{"formula": "product-side complex on the gas-phase silylation pathway from InF3 + SiH4 to In(SiH3)F2 + HF", "case": "S = 0", "xc": "ωB97M-V//ωB97X-D3(BJ)", "remark": "not checked against measurements", "ΔH(298 K) relative to separated reactants [kJ mol⁻¹]": -80.1}
{"formula": "process H2O + SiF(OH)2(SiH3) → SiF(OH)3 + SiH4 in the aqueous phase", "case": "solutes in molecular (undissociated) form, 1 M in pure water, implicit solvation only", "xc": "DLPNO-CCSD(T)/CBS//B3LYP-D4 plus ωB97M-V/SMD solvation", "remark": "checked against only a few measurements", "reaction Gibbs energy ΔrG at 25 °C [kJ mol⁻¹]": -125.0}
{"formula": "OH on Se's site in free-standing monolayer PdSe2 (pentagonal)", "xc": "rev-vdW-DF2", "remark": "such values missed their lab check", "charge-state transition level (0/+) referenced to the VBM [eV]": -0.10, "charge-state transition level (0/+) under the CBM [eV]": 1.49, "position of the +1/0 defect transition level relative to E_vac [eV]": -5.70, "charge-state transition level (-/0) referenced to the VBM [eV]": 0.86, "charge-state transition level (-/0) under the CBM [eV]": 0.53, "position of the 0/-1 defect transition level relative to E_vac [eV]": -4.74}
{"formula": "a shorted capacitor of tetragonal (P4mm) BaTiO3 (001) between LaO-ended LaNiO3(001) electrodes", "case": "17 cation planes thick, ending in TiO2, cubic perovskite LaNiO3 strained to fit the film, abrupt single-domain model", "xc": "r2SCAN+rVV10", "remark": "not checked against measurements", "out-of-plane lattice strain in the center of the film relative to bulk under the same in-plane strain [%]": -1.2, "average out-of-plane polar off-centering of cations relative to anions in the bulk [Å]": 0.14}
{"formula": "4H-SiC", "case": "Cu at the C position, 4H phase, k site of the C sublattice, net charge +3, with off-center relaxation of Cu", "xc": "r2SCAN + T-matrix", "remark": "not checked against measurements; the defect's scattering is probably a little low; a weak resonance can come from the cell's size", "resonance frequency for phonon scattering [THz]": 3.2}
{"formula": "gas-phase dissociative ionization e⁻ + Hf(OMe)4(PH3) → Hf(OMe)4 + PH3⁺ + 2 e⁻", "xc": "B2GP-PLYP-D3(BJ)//ωB97X-D3(BJ)", "remark": "not checked against measurements", "reaction threshold energy from thermochemistry at 0 K [eV]": 9.86}
{"formula": "the reaction CHCHCHCHC* → CHCHCH* + CHC* on Al/Ir-terminated IrAl(110)", "xc": "rev-vdW-DF2", "C–C distance at the transition state (breaking bond) [Å]": 2.12, "ν_imag of the transition state (magnitude, slab frozen) [cm⁻¹]": 415, "Bader charge on the adsorbate in the transition state (net) [e]": -1.17, "ZPE difference between transition state and initial state [eV]": -0.10}
{"formula": "the gas-phase dissociative ionization e⁻ + Zn(OH)(acac) → Zn(acac) + OH⁺ + 2 e⁻", "case": "acac: acetylacetonato", "xc": "PBE0-D3(BJ)//ωB97X-D3(BJ)", "remark": "not checked against measurements", "reaction threshold energy from thermochemistry at 0 K [eV]": 17.01}